Calculated properties

HSE06 band edges on the r2SCAN+rVV10 line-up gives a wurtzite-type Al0.67Sc0.33N(0001) capacitor with Si-terminated CoSi2(111) electrodes at zero bias (8 cation planes thick, ordered alloy with zigzag chains of the rarer cation, fluorite-type CoSi2 strained to fit the film, abrupt single-domain model) (remark: this method missed its lab check; an electrode reconstructed) an electron Schottky barrier height with polarization pointing away from the interface of 1.32 eV, an electron barrier Φ_e at the interface with positive bound polarization charge of 1.49 eV, a φ_Bp at the interface where P points from the electrode into the film of 2.91 eV and an E_F − E_V at the interface that the polarisation points towards of 2.74 eV.

TASK on r2SCAN+rVV10 geometries predicts that a polar tetragonal (P4mm) PbTiO3(001) slab between the (001) faces of two short-circuited platinum electrodes (25 cation planes thick, ending in PbO, fcc Pt strained to fit the film, abrupt single-domain model) (remark: the same calculation in HSE06 missed its lab check) has an electron Schottky barrier height with polarization pointing away from the interface of 1.55 eV, an electron barrier Φ_e at the interface with positive bound polarization charge of 1.10 eV, a φ_Bp at the interface where P points from the electrode into the film of 1.00 eV and an E_F − E_V at the interface that the polarisation points towards of 1.45 eV.

RPBE on r2SCAN+rVV10 geometries gives a shorted metal-ferroelectric-metal structure of Pca2_1 Hf0.5Zr0.5O2(001) with W(110) as top and bottom electrodes (8 cation layers, chemically ordered alloy, body-centered cubic W strained into lattice match with the film, sharp-interface monodomain model, P relative to Fm-3m fluorite, top-interface F excess of 1/2 per terminating cation, polarized from bottom to top) (remark: the same calculation in HSE06 missed its lab check) an electron Schottky barrier height with polarization pointing away from the interface of 1.52 eV, an electron barrier Φ_e at the interface with positive bound polarization charge of 1.75 eV, a φ_Bp at the interface where P points from the electrode into the film of 2.67 eV and an E_F − E_V at the interface that the polarisation points towards of 2.43 eV.

LDA on r2SCAN+rVV10 geometries predicts that a shorted PbZr0.5Ti0.5O3 FeCAP (P4mm phase, (001) orientation) with SrO-terminated SrNbO3(001) on both sides (17 cation planes thick, ending in (Zr,Ti)O2, ordered alloy, cubic perovskite SrNbO3 strained to fit the film, abrupt single-domain model) (remark: the same calculation in HSE06 missed its lab check; sensitive to the k-mesh; carriers spilled into the film in r2SCAN+rVV10, so barriers and fields reflect a pinned band edge, not the interface) has an electron Schottky barrier height with polarization pointing away from the interface of 0.33 eV, an electron barrier Φ_e at the interface with positive bound polarization charge of -0.44 eV, a φ_Bp at the interface where P points from the electrode into the film of 2.02 eV and an E_F − E_V at the interface that the polarisation points towards of 2.79 eV.

TASK on r2SCAN+rVV10 geometries gives a Pca2_1 HfO2(001) ferroelectric capacitor with Si-terminated CoSi2(001) electrodes under short-circuit boundary conditions (8-cation-layer film, CaF2-type CoSi2 electrodes strained to the film's lattice, monodomain, sharp interfaces, polarization referenced to the cubic fluorite phase) (remark: the same calculation in HSE06 missed its lab check; the electrode is strained by up to 5.6%) an electron Schottky barrier height with polarization pointing away from the interface of 2.37 eV, an electron barrier Φ_e at the interface with positive bound polarization charge of 2.30 eV, a φ_Bp at the interface where P points from the electrode into the film of 3.44 eV and an E_F − E_V at the interface that the polarisation points towards of 3.52 eV.

r2SCAN+rVV10 gives a wurtzite-type AlN(0001) capacitor with O-terminated RuO2(100) electrodes at zero bias (rutile RuO2 strained onto a monodomain film 8 cation planes thick) (remark: the same calculation in HSE06 missed its lab check; an electrode reconstructed; an interface reacted) an electron Schottky barrier height with polarization pointing away from the interface of 3.76 eV, an electron barrier Φ_e at the interface with positive bound polarization charge of 2.29 eV, a φ_Bp at the interface where P points from the electrode into the film of 1.13 eV and an E_F − E_V at the interface that the polarisation points towards of 2.60 eV.

PBEsol with a finer k-mesh on r2SCAN+rVV10 geometries gives (0001)-oriented wurtzite Al0.67Sc0.33N between shorted (111)-oriented aluminum electrodes (8 cation planes thick, ordered alloy with zigzag chains of the rarer cation, fcc Al strained to fit the film, abrupt single-domain model, with 1 N removed and 1 O added for each outermost cation at its top interface, polarized toward the top interface) (remark: the same calculation in HSE06 missed its lab check; an electrode reconstructed; carriers spilled into the film in r2SCAN+rVV10, so barriers and fields reflect a pinned band edge, not the interface) an electron Schottky barrier height with polarization pointing away from the interface of 0.51 eV, an electron barrier Φ_e at the interface with positive bound polarization charge of -0.45 eV, a φ_Bp at the interface where P points from the electrode into the film of 2.01 eV and an E_F − E_V at the interface that the polarisation points towards of 2.97 eV.

RPBE on r2SCAN+rVV10 geometries gives a shorted capacitor of tetragonal (P4mm) KNbO3 (001) between SrO-ended SrRuO3(001) electrodes (17 cation planes thick, ending in NbO2, cubic perovskite SrRuO3 strained to fit the film, abrupt single-domain model) (remark: the same calculation in HSE06 missed its lab check; carriers spilled into the film in r2SCAN+rVV10, so barriers and fields reflect a pinned band edge, not the interface) an electron Schottky barrier height with polarization pointing away from the interface of 0.05 eV, an electron barrier Φ_e at the interface with positive bound polarization charge of -0.50 eV, a φ_Bp at the interface where P points from the electrode into the film of 1.59 eV and an E_F − E_V at the interface that the polarisation points towards of 2.14 eV.

PBEsol on r2SCAN+rVV10 geometries gives a shorted capacitor of polar (Pca21) Hf0.5Zr0.5O2 (001) between SrO-ended SrVO3(001) electrodes (8 cation planes thick, ordered alloy, cubic perovskite SrVO3 strained to fit the film, abrupt single-domain model, polarization counted from cubic fluorite) (remark: the same calculation in HSE06 missed its lab check; the electrode is strained by up to 6.8%; sensitive to spin) an electron Schottky barrier height with polarization pointing away from the interface of 1.45 eV, an electron barrier Φ_e at the interface with positive bound polarization charge of 1.80 eV, a φ_Bp at the interface where P points from the electrode into the film of 2.59 eV and an E_F − E_V at the interface that the polarisation points towards of 2.24 eV.

LDA on r2SCAN+rVV10 geometries predicts that a short-circuited Pt(111)/HfO2(111)/Pt(111) capacitor with the film in the ferroelectric Pca2_1 phase (t_FE = 6 cation layers, Pt (fcc) strained to the FE, abrupt interfaces, single domain, P referenced to Fm-3m fluorite) (remark: the same calculation in HSE06 missed its lab check; an electrode reconstructed) has an electron Schottky barrier height with polarization pointing away from the interface of 2.28 eV, an electron barrier Φ_e at the interface with positive bound polarization charge of 2.38 eV, a φ_Bp at the interface where P points from the electrode into the film of 2.01 eV and an E_F − E_V at the interface that the polarisation points towards of 1.91 eV.

HSE06 band edges on the r2SCAN+rVV10 line-up gives a wurtzite-type Al0.67Sc0.33N(0001) capacitor with Al-terminated IrAl(001) electrodes at zero bias (8 cation monolayers, alloy ordered with zigzag chains of the minor cation, misfit taken up by straining the CsCl-type IrAl, atomically abrupt interfaces, no domain walls) (remark: this method missed its lab check; the electrode is strained by up to 5.7%) an electron Schottky barrier height with polarization pointing away from the interface of 0.69 eV, an electron barrier Φ_e at the interface with positive bound polarization charge of 1.93 eV, a φ_Bp at the interface where P points from the electrode into the film of 3.66 eV and an E_F − E_V at the interface that the polarisation points towards of 2.42 eV.

r2SCAN+rVV10 predicts that the ZrB2(0001)/w-GaN(0001)/ZrB2(0001) junction in short circuit with Zr termination of both electrodes (thickness = 8 cation planes, misfit strain applied to the AlB2-type ZrB2 electrodes, abrupt interfaces and a single domain assumed) (remark: the same calculation in HSE06 missed its lab check; carriers spilled into the film in r2SCAN+rVV10, so barriers and fields reflect a pinned band edge, not the interface; in GaN, electron barriers came out too high and hole barriers too low) has an electron Schottky barrier height with polarization pointing away from the interface of -1.05 eV, an electron barrier Φ_e at the interface with positive bound polarization charge of 0.62 eV, a φ_Bp at the interface where P points from the electrode into the film of 3.33 eV and an E_F − E_V at the interface that the polarisation points towards of 1.66 eV.

HSE06 band edges on the r2SCAN+rVV10 line-up predicts that a shorted metal-ferroelectric-metal structure of Pca2_1 Hf0.5Zr0.5O2(001) with Mo(110) as top and bottom electrodes (8 cation planes thick, ordered alloy, bcc Mo strained to fit the film, abrupt single-domain model, polarization counted from cubic fluorite, with Nb in place of all the outermost cations and 1/2 O added for each outermost cation at its top interface, polarized away from the top interface) (remark: this method missed its lab check) has an electron Schottky barrier height with polarization pointing away from the interface of 2.49 eV, an electron barrier Φ_e at the interface with positive bound polarization charge of 1.88 eV, a φ_Bp at the interface where P points from the electrode into the film of 3.27 eV and an E_F − E_V at the interface that the polarisation points towards of 3.89 eV.

LDA on r2SCAN+rVV10 geometries gives a shorted capacitor of wurtzite Al0.75Sc0.25N (0001) between Ti-ended TiB2(0001) electrodes (8 cation planes thick, ordered alloy with zigzag chains of the rarer cation, AlB2-type TiB2 strained to fit the film, abrupt single-domain model) (remark: the same calculation in HSE06 missed its lab check; the electrode is strained by up to 6.8%) an electron Schottky barrier height with polarization pointing away from the interface of 0.96 eV, an electron barrier Φ_e at the interface with positive bound polarization charge of 1.32 eV, a φ_Bp at the interface where P points from the electrode into the film of 2.64 eV and an E_F − E_V at the interface that the polarisation points towards of 2.28 eV.

LDA on r2SCAN+rVV10 geometries predicts that a shorted capacitor of polar (Pca21) HfO2 (001) between Al(111) electrodes (8 cation planes thick, fcc Al strained to fit the film, abrupt single-domain model, polarization counted from cubic fluorite) (remark: the same calculation in HSE06 missed its lab check; the electrode is strained by up to 7.3%) has an electron Schottky barrier height with polarization pointing away from the interface of 1.42 eV, an electron barrier Φ_e at the interface with positive bound polarization charge of 1.48 eV, a φ_Bp at the interface where P points from the electrode into the film of 2.87 eV and an E_F − E_V at the interface that the polarisation points towards of 2.80 eV.

LDA on r2SCAN+rVV10 geometries gives (001)-oriented polar orthorhombic Hf0.5Zr0.5O2 (space group Pca2_1) between short-circuited zirconium-terminated ZrB2(0001) electrodes (single-domain ordered-alloy film of 8 cation layers, abrupt interfaces, AlB2-type ZrB2 coherently strained to the film, cubic fluorite as the polarization reference) (remark: the same calculation in HSE06 missed its lab check; the film became distorted at an interface) an electron Schottky barrier height with polarization pointing away from the interface of 0.71 eV, an electron barrier Φ_e at the interface with positive bound polarization charge of 0.41 eV, a φ_Bp at the interface where P points from the electrode into the film of 3.26 eV and an E_F − E_V at the interface that the polarisation points towards of 3.57 eV.

RPBE on r2SCAN+rVV10 geometries gives a shorted capacitor of wurtzite GaN (0001) between RuAl(110) electrodes (8 cation planes thick, CsCl-type RuAl strained to fit the film, abrupt single-domain model) (remark: the same calculation in HSE06 missed its lab check; the electrode is strained by up to 7.6%; in GaN, electron barriers came out too high and hole barriers too low) an electron Schottky barrier height with polarization pointing away from the interface of 0.71 eV, an electron barrier Φ_e at the interface with positive bound polarization charge of 1.09 eV, a φ_Bp at the interface where P points from the electrode into the film of 1.31 eV and an E_F − E_V at the interface that the polarisation points towards of 0.93 eV.

RPBE on r2SCAN+rVV10 geometries predicts that a wurtzite-type AlN(0001) capacitor with C-terminated TaC(111) electrodes at zero bias (t_FE = 8 cation layers, TaC (rock salt) strained to the FE, abrupt interfaces, single domain) (remark: the same calculation in HSE06 missed its lab check) has an electron Schottky barrier height with polarization pointing away from the interface of 1.32 eV, an electron barrier Φ_e at the interface with positive bound polarization charge of 2.92 eV, a φ_Bp at the interface where P points from the electrode into the film of 3.06 eV and an E_F − E_V at the interface that the polarisation points towards of 1.46 eV.

PBEsol with a finer k-mesh on r2SCAN+rVV10 geometries gives a shorted capacitor of tetragonal (P4mm) BaTiO3 (001) between O-ended RuO2(110) electrodes (11 cation planes thick, ending in TiO2, rutile RuO2 strained to fit the film, abrupt single-domain model) (remark: the same calculation in HSE06 missed its lab check; sensitive to spin) an electron Schottky barrier height with polarization pointing away from the interface of 0.76 eV, an electron barrier Φ_e at the interface with positive bound polarization charge of 0.72 eV, a φ_Bp at the interface where P points from the electrode into the film of 1.02 eV and an E_F − E_V at the interface that the polarisation points towards of 1.06 eV.

r2SCAN+rVV10 predicts that (001)-oriented polar orthorhombic HfO2 (space group Pca2_1) between short-circuited nitrogen-terminated VN(111) electrodes (d = 8 cation planes, B1-phase VN strained to be commensurate with the film, one domain, abrupt junctions, P referred to the cubic fluorite parent phase) (remark: the same calculation in HSE06 missed its lab check; an electrode reconstructed) has an electron Schottky barrier height with polarization pointing away from the interface of 2.54 eV, an electron barrier Φ_e at the interface with positive bound polarization charge of 4.11 eV, a φ_Bp at the interface where P points from the electrode into the film of 2.54 eV and an E_F − E_V at the interface that the polarisation points towards of 0.97 eV.

RPBE on r2SCAN+rVV10 geometries gives a short-circuited capacitor of tetragonal P4mm KNbO3(001) with Ru-terminated RuAl(001) electrodes (monodomain ferroelectric of 17 cation planes with NbO2 terminations, CsCl-type RuAl epitaxially strained to it, atomically sharp interfaces) (remark: the same calculation in HSE06 missed its lab check; the electrode is strained by up to 5.8%; sensitive to the k-mesh; carriers spilled into the film in r2SCAN+rVV10, so barriers and fields reflect a pinned band edge, not the interface) an electron Schottky barrier height with polarization pointing away from the interface of 0.36 eV, an electron barrier Φ_e at the interface with positive bound polarization charge of -0.41 eV, a φ_Bp at the interface where P points from the electrode into the film of 1.27 eV and an E_F − E_V at the interface that the polarisation points towards of 2.05 eV.

PBEsol with a finer k-mesh on r2SCAN+rVV10 geometries predicts that a polar tetragonal (P4mm) BaTiO3(001) slab between the (001) faces of two short-circuited rhodium electrodes (17 cation planes thick, ending in TiO2, fcc Rh strained to fit the film, abrupt single-domain model) (remark: the same calculation in HSE06 missed its lab check; carriers spilled into the film in r2SCAN+rVV10, so barriers and fields reflect a pinned band edge, not the interface) has an electron Schottky barrier height with polarization pointing away from the interface of 0.24 eV, an electron barrier Φ_e at the interface with positive bound polarization charge of -0.22 eV, a φ_Bp at the interface where P points from the electrode into the film of 1.57 eV and an E_F − E_V at the interface that the polarisation points towards of 2.03 eV.

PBEsol with a finer k-mesh on r2SCAN+rVV10 geometries predicts that a shorted metal-ferroelectric-metal structure of Pca2_1 ZrO2(001) with Pd(111) as top and bottom electrodes (t_FE = 8 cation layers, Pd (fcc) strained to the FE, abrupt interfaces, single domain, P referenced to Fm-3m fluorite) (remark: the same calculation in HSE06 missed its lab check; the electrode is strained by up to 5.9%) has an electron Schottky barrier height with polarization pointing away from the interface of 2.01 eV, an electron barrier Φ_e at the interface with positive bound polarization charge of 2.31 eV, a φ_Bp at the interface where P points from the electrode into the film of 1.82 eV and an E_F − E_V at the interface that the polarisation points towards of 1.52 eV.

r2SCAN+rVV10 gives a wurtzite-type Al0.67Sc0.33N(0001) capacitor with Ti-terminated TiN(111) electrodes at zero bias (8 cation planes thick, ordered alloy with zigzag chains of the rarer cation, at +2% biaxial strain, rock-salt TiN strained to fit the film, abrupt single-domain model) (remark: the same calculation in HSE06 missed its lab check) an electron Schottky barrier height with polarization pointing away from the interface of 0.45 eV, an electron barrier Φ_e at the interface with positive bound polarization charge of 1.50 eV, a φ_Bp at the interface where P points from the electrode into the film of 2.59 eV and an E_F − E_V at the interface that the polarisation points towards of 1.54 eV.

r2SCAN+rVV10 predicts that a shorted metal-ferroelectric-metal structure of Pca2_1 Hf0.5Zr0.5O2(001) with Pt(110) as top and bottom electrodes (thickness = 8 cation planes, ordered alloy configuration, misfit strain applied to the fcc Pt electrodes, abrupt interfaces and a single domain assumed, polarization w.r.t. nonpolar cubic fluorite) (remark: the same calculation in HSE06 missed its lab check; the electrode is strained by up to 5.7%; an electrode reconstructed) has an electron Schottky barrier height with polarization pointing away from the interface of 2.61 eV, an electron barrier Φ_e at the interface with positive bound polarization charge of 3.09 eV, a φ_Bp at the interface where P points from the electrode into the film of 2.00 eV and an E_F − E_V at the interface that the polarisation points towards of 1.53 eV.

RPBE on r2SCAN+rVV10 geometries predicts that a shorted metal-ferroelectric-metal structure of Pca2_1 HfO2(001) with Cu(111) as top and bottom electrodes (t_FE = 8 cation layers, Cu (fcc) strained to the FE, abrupt interfaces, single domain, P referenced to Fm-3m fluorite) (remark: the same calculation in HSE06 missed its lab check; the electrode is strained by up to 5.3%) has an electron Schottky barrier height with polarization pointing away from the interface of 2.36 eV, an electron barrier Φ_e at the interface with positive bound polarization charge of 2.59 eV, a φ_Bp at the interface where P points from the electrode into the film of 2.24 eV and an E_F − E_V at the interface that the polarisation points towards of 2.01 eV.

RPBE on r2SCAN+rVV10 geometries predicts that (001)-oriented polar orthorhombic Hf0.5Zr0.5O2 (space group Pca2_1) between short-circuited titanium-terminated TiN(111) electrodes (t = 8 cation layers, ordered alloy, B1 TiN strain-matched to the film, abrupt monodomain model, P = 0 for cubic fluorite, 1/2 excess O per outermost cation at the top interface, P pointing from bottom to top) (remark: the same calculation in HSE06 missed its lab check) has an electron Schottky barrier height with polarization pointing away from the interface of 0.78 eV, an electron barrier Φ_e at the interface with positive bound polarization charge of 0.38 eV, a φ_Bp at the interface where P points from the electrode into the film of 3.38 eV and an E_F − E_V at the interface that the polarisation points towards of 3.77 eV.

TASK on r2SCAN+rVV10 geometries gives a shorted metal-ferroelectric-metal structure of Pca2_1 ZrO2(001) with W(110) as top and bottom electrodes (ferroelectric thickness 6 cation layers, mismatch strain applied to the bcc W metal, abrupt junctions, one domain, P referred to centrosymmetric cubic fluorite) (remark: the same calculation in HSE06 missed its lab check; the film is so thin that its interfaces distort its middle) an electron Schottky barrier height with polarization pointing away from the interface of 1.88 eV, an electron barrier Φ_e at the interface with positive bound polarization charge of 2.07 eV, a φ_Bp at the interface where P points from the electrode into the film of 3.28 eV and an E_F − E_V at the interface that the polarisation points towards of 3.09 eV.

HSE06 band edges on the r2SCAN+rVV10 line-up predicts that a Pca2_1 Hf0.5Zr0.5O2(001) ferroelectric capacitor with Si-terminated CoSi2(001) electrodes under short-circuit boundary conditions (12 cation planes across the film, ordered alloy configuration, misfit taken up by straining the fluorite-type CoSi2, abrupt single-domain approximation, P measured from cubic fluorite) (remark: this method missed its lab check; the electrode is strained by up to 5.1%) has an electron Schottky barrier height with polarization pointing away from the interface of 1.97 eV, an electron barrier Φ_e at the interface with positive bound polarization charge of 1.94 eV, a φ_Bp at the interface where P points from the electrode into the film of 3.78 eV and an E_F − E_V at the interface that the polarisation points towards of 3.81 eV.

LDA on r2SCAN+rVV10 geometries gives a shorted metal-ferroelectric-metal structure of Pca2_1 ZrO2(111) with Ru(0001) as top and bottom electrodes (single-domain film of 6 cation planes, atomically sharp contacts to hcp ruthenium strained to match it, polarization with respect to the cubic fluorite phase) (remark: the same calculation in HSE06 missed its lab check) an electron Schottky barrier height with polarization pointing away from the interface of 1.34 eV, an electron barrier Φ_e at the interface with positive bound polarization charge of 1.53 eV, a φ_Bp at the interface where P points from the electrode into the film of 2.44 eV and an E_F − E_V at the interface that the polarisation points towards of 2.24 eV.

TASK on r2SCAN+rVV10 geometries gives a shorted capacitor of polar (Pca21) Hf0.5Zr0.5O2 (111) between Ru(0001) electrodes (6 cation planes thick, ordered alloy, hcp Ru strained to fit the film, abrupt single-domain model, polarization counted from cubic fluorite, with Si in place of all the outermost cations at its top interface, polarized toward the top interface) (remark: the same calculation in HSE06 missed its lab check; the film became distorted at an interface) an electron Schottky barrier height with polarization pointing away from the interface of 2.22 eV, an electron barrier Φ_e at the interface with positive bound polarization charge of 2.75 eV, a φ_Bp at the interface where P points from the electrode into the film of 2.99 eV and an E_F − E_V at the interface that the polarisation points towards of 2.46 eV.

self-consistent HSE06 on r2SCAN+rVV10 geometries predicts that a wurtzite-type GaN(0001) capacitor with N-terminated NbN(111) electrodes at zero bias (t_FE = 8 cation layers, NbN (rock salt) strained to the FE, abrupt interfaces, single domain) (remark: the same calculation in HSE06 missed its lab check; in GaN, electron barriers came out too high and hole barriers too low; a hybrid is unreliable in the metal) has an electron Schottky barrier height with polarization pointing away from the interface of 1.85 eV, an electron barrier Φ_e at the interface with positive bound polarization charge of 1.42 eV, a φ_Bp at the interface where P points from the electrode into the film of 1.42 eV and an E_F − E_V at the interface that the polarisation points towards of 1.85 eV.